Simulation summary

Ta$_5$CoRu$_5$Pt (No. 44), +4.5% shear strain between [010] and [001] by HSE06 → calculated energy gap 0.00 eV